Calculated properties

Task: estimate the r2SCAN result for gallium monosulfide (space group R3m).
Answer: formation energy -0.78 eV/atom
In experiments on GaS (P63/mmc), the formation enthalpy is -50 kcal/mol (298 K).

Task: estimate the r2SCAN result for Sr2OCl2 (space group Ibam).
Answer: density 3.49 g/cm³, energy above competing phases 32 meV/atom and cohesive energy 4.71 eV/atom

Task: estimate the HSE06 result for Ag$_4$Hf$_3$S$_8$ (space group P2$_1$3).
Answer: calculated least direct gap 2.18 eV

Q: What does r2SCAN give for WBO4 (space group Amm2)?
A: The magnetic moment is 0.00 μB/atom.

Q: What does r2SCAN+rVV10 give for ordered W$_{0.5}$Mo$_{0.5}$S$_4$ (space group P1)?
A: The static dielectric constant is 7.8.

Q: What does r2SCAN give for AlB$_4$P$_4$N (space group R3m)?
A: The bulk modulus is 172 GPa.

Q: What does r2SCAN give for TlCr3V2S8 (space group Cm)?
A: The depth of absorption at 30.4 nm by TDDFT is 52.1 nm, the depth of absorption at 58.4 nm by TDDFT is 10.7 nm, the reflectance at 30.4 nm by TDDFT is 0.16 % and the reflectance at 58.4 nm by TDDFT is 17.9 %.

Task: estimate the r2SCAN result for Sc$_2$Tc$_3$Ni (space group P6$_3$/mmc).
Answer: shear modulus 59 GPa and Young's modulus 160 GPa

Q: What does r2SCAN give for KBa2Nb4O12 (space group I4/mmm)?
A: The calculated band gap is 0.00 eV.

Task: estimate the HSE06 result for RbCuGeS$_3$ (space group P4cc).
Answer: calculated least direct gap 2.94 eV, density 3.26 g/cm³ and energy above competing phases 16 meV/atom

Task: estimate the r2SCAN result for Ag$_2$SiTe$_3$ (space group Cc).
Answer: shear modulus 14 GPa and Young's modulus 38 GPa

Task: estimate the r2SCAN result for lead niobate (space group Pbcn).
Answer: formation energy -2.60 eV/atom

Q: What does r2SCAN give for ZnIn(AsO4)F2 (space group Pna21)?
A: The bulk modulus is 88 GPa.

Q: What does r2SCAN+U give for K2Cu3(SeO3)4 (space group C2/m)?
A: The magnetic moment is 0.00 μB/atom.

Q: What does r2SCAN give for YZnSn (10$\bar{1}$3) (space group P6$_3$/mmc)?
A: The surface energy is 1.16 J/m2.

Task: estimate the r2SCAN+rVV10 result for As2Te2Se (space group P21/c).
Answer: shear modulus 14 GPa and Young's modulus 34 GPa

Q: What does r2SCAN's bands fitted to HSE06's (with spin-orbit coupling) give for half-Heusler ScPtSb?
A: The band gap of the bands used, in HSE06 with spin-orbit coupling is 0.79 eV.

Q: What does r2SCAN+rVV10 give for HfSn$_3$S$_6$ (space group R3m)?
A: The density is 5.11 g/cm³, the energy above competing phases is 107 meV/atom, the cohesive energy is 4.36 eV/atom and the states at Fermi level is 0.25 per eV per atom.

Q: What does HSE06 give for Pb$_2$Se$_5$ (space group C2)?
A: The calculated band gap is 1.33 eV.

Task: estimate the Meep, on r2SCAN with the gap of HSE06 result for Ba$_2$RuH$_6$ (space group Fm$\bar{3}$m).
Answer: wire-grid extinction ratio at 193 nm 39.0 dB and wire-grid transmittance at 193 nm 25 %

Q: What does r2SCAN give for the (211) surface of HfSF (space group P213)?
A: The surface energy is 0.15 J/m2.

Task: estimate the r2SCAN result for TlCu$_3$Sc$_2$S$_5$ (space group Cmcm).
Answer: density 5.28 g/cm³, energy above competing phases -21 meV/atom and cohesive energy 4.53 eV/atom

Task: estimate the r2SCAN result for half-Heusler ScNiBi.
Answer: shear modulus 61 GPa and Young's modulus 152 GPa

Task: estimate the Boltzmann equation in PET-MAD, on a structure that the potential relaxed and DFT didn't result for BeSiF$_6$ (space group R$\bar{3}$) (temperature: 300).
Answer: mean lattice thermal conductivity at 300 K by the Boltzmann equation in a learned potential 5.01 W/(m K), lattice thermal conductivity in its best direction at 300 K by the Boltzmann equation in a learned potential 6.08 W/(m K), lattice thermal conductivity in its worst direction at 300 K by the Boltzmann equation in a learned potential 4.48 W/(m K), ratio of the best direction's lattice thermal conductivity to the worst's at 300 K by the Boltzmann equation in a learned potential 1.36, mean lattice thermal conductivity with one isotope of each element at 300 K by the Boltzmann equation in a learned potential 5.02 W/(m K) and mean width of the phonons, as a share of their frequency, at 300 K by the Boltzmann equation in a learned potential 6.26 %